## chromium titanium niobium nitride (Cr2Ti2NbN5) (I4mm), V_Ti⁰ (site 1 of 2), 50-atom host supercell
HSE06 results
remark: not the ground state; doubtful
net spin moment of the cell: 27.91 μB

## Na5CuO2Te (P4/mmm), As_Te, sublattice concentration 1/4
r²SCAN+D3(BJ) results
net spin moment of the cell: 1 μB
largest spin moment on one atom: 0.505 μB

## barium platinum oxide (Ba4PtO6) (R-3c), Nb_Pt, sublattice concentration 1/4
HSE06 results
net spin moment of the cell: 1 μB
largest spin moment on one atom: 0.288 μB

## potassium calcium cadmium antimonide (K2CaCdSb2) (P-4m2), Bi_Cd, sublattice concentration 1/4
TM results
remark: doubtful: the moment doesn't fit the electron count, so bands are partly filled on this k-mesh
net spin moment of the cell: 0.704 μB
largest spin moment on one atom: 0.138 μB

## InAlN2 (P3m1), neutral N vacancy (next to 3 Al and 1 In), 36-atom cell
r2SCAN results
remark: doubtful
net spin moment of the cell: 0.481 μB
largest spin moment on one atom: 0.016 μB

## Ruddlesden-Popper Ba2ZrO4 (I4/mmm), Bi_Ba, sublattice concentration 1/10
r2SCAN results
net spin moment of the cell: 1 μB
largest spin moment on one atom: 0.164 μB

## MnGa5 intermetallic (Cm)
PBEsol results
net spin moment of the cell: 5.645 μB
largest spin moment on one atom: 1.395 μB

## PdCuGaO4 (Imma), neutral Ga-on-Cu antisite, 28-atom cell
LDA results
remark: doubtful
net spin moment of the cell: 0.153 μB
largest spin moment on one atom: 0.021 μB

## ordered InP0.5Sb0.5 (Pm), V_P⁰ (site 1 of 3), 24-atom host supercell
LDA results
remark: doubtful
net spin moment of the cell: 0.135 μB
largest spin moment on one atom: 0.022 μB

## NbCl2I2 (Immm), V_I⁰ (site 2 of 2), 40-atom host supercell
r²SCAN+D3(BJ) results
net spin moment of the cell: 1 μB
largest spin moment on one atom: 0.162 μB

## TiSn4S7Se3 (P3m1), P_Se (site 1 of 3), 16.7% P doping
r²SCAN+D3(BJ) results
remark: doubtful
net spin moment of the cell: 0.102 μB
largest spin moment on one atom: 0.035 μB

## Cu4MnSi2S7 (P1), neutral S vacancy (site 2 of 4), 28-atom cell
WC results
net spin moment of the cell: 9.999 μB
largest spin moment on one atom: 4.171 μB